First-principles data

compound & symmetry & system & method & calculated electronic band gap [eV] \\
\hline
monoclinic Ca2GaSe4 & #14 & at the lattice parameters of Ba2GaSe4 & DD-r2SCANH & 2.8 \\